Computed values

| formula | space group | case | theory | result |
|---|---|---|---|---|
| orthorhombic intermetallic Y₃Cu₃AlIn₂ | Amm2 | Amm2 order with 67% unlike pairs | PBEsol | average DOS within approximately ±0.4 eV of the Fermi level 0.527 states/eV per atom |
| monoclinic intermetallic Zr₄Pt₂NiPd | Pm | - | r2SCAN | calculated energy gap 0.00 eV |
| ZrCrAs | Pnma | - | r2SCAN | volumetric mass density 7.169 g/cc; ⟨dNN⟩ 2.613 Å; a-axis lattice constant 6.624 Å; unit cell dimension b 3.862 Å; lattice constant c 7.901 Å; average distance from the As site to its 9 nearest neighbors 2.692 Å |
| monoclinic C₂H₁₂Ga₂N₂ | P2₁/c | - | r²SCAN+D3(BJ) | a-axis lattice constant 4.944 Å; unit cell dimension b 7.105 Å; lattice constant c 10.72 Å; volumetric mass density 2.002 g/cc; ⟨dNN⟩ 1.227 Å; interaxial angle β in the conventional cell 116.3 deg |